First-principles data

At the hybrid DFT (HSE06) level, Al in an interstitial position in Si₂CN₄ (Aea2) (remark: a lower state may be missing; a further charge may be stable; this method missed its lab check) shows a most positive stable charge state of 3 e.
According to LAK + Boltzmann transport, fcc Ir(111) slab with one H adsorbate atom per surface supercell (in-plane cell area 102 Å²) (remark: the same calculation in r2SCAN missed its lab check) has a diffuse scattering fraction 1 - p (0 for specular scattering) of 0.595, a (ρ_film − ρ0)·t/2 for a thick film with two identical surfaces of 3.52 μΩ cm nm, a σ_diff per defect of 12.0 Å² and a defect-induced increase in the resistivity-thickness product, scaled to a defect density of 1 nm⁻² of 0.71 μΩ cm nm.